Simulation summary

## CO2 (C2/c)
PBEsol+D3 results
reciprocal of the direction-averaged inverse hole effective mass: 1.957 m_0